{"compound": "hexagonal Ag1 Ba3 O9 Ru2", "space_group": "#194", "method": "r²SCAN", "density [g/cm³]": 6.53, "energy above competing phases [meV/atom]": 0, "cohesive energy [eV/atom]": 5.03, "states at Fermi level [per eV per atom]": 0.21}
{"compound": "Zr3Re5Co", "space_group": "R-3", "method": "r²SCAN", "density [g/cm³]": 13.84, "energy above competing phases [meV/atom]": 10, "cohesive energy [eV/atom]": 6.99, "states at Fermi level [per eV per atom]": 0.77}
{"compound": "monoclinic Cs1 Sb1 Se2", "space_group": "#15", "method": "r²SCAN", "density [g/cm³]": 4.11, "energy above competing phases [meV/atom]": 15, "cohesive energy [eV/atom]": 2.90, "experiment": "Cs1 Sb1 Se2 (P21/c): density 4.92 g/cm³ (direct density measurement)"}
{"compound": "orthorhombic O6 W1 Y2", "space_group": "#19", "method": "r²SCAN", "density [g/cm³]": 6.50, "cohesive energy [eV/atom]": 7.00, "experiment": "O6 W1 Y2 (P21/m): density 6630 kg/m³"}
{"compound": "tetragonal Co13 Mn8 Sb8", "space_group": "#119", "method": "r²SCAN", "density [g/cm³]": 8.79, "energy above competing phases [meV/atom]": 26, "cohesive energy [eV/atom]": 3.86, "states at Fermi level [per eV per atom]": 0.38}
{"compound": "NaSr2NiCl3", "space_group": "P4/mmm", "method": "r²SCAN+rVV10", "density [g/cm³]": 3.09, "energy above competing phases [meV/atom]": 337, "cohesive energy [eV/atom]": 3.52}
{"compound": "triclinic Cs1 Mg1 Mn1 O6 Sb1", "space_group": "#2", "method": "PBEsol", "density [g/cm³]": 4.75, "energy above competing phases [meV/atom]": 10}
{"compound": "RbNaCdTe2", "space_group": "Cmc21", "method": "r²SCAN+rVV10", "density [g/cm³]": 4.62, "energy above competing phases [meV/atom]": -30, "cohesive energy [eV/atom]": 2.65}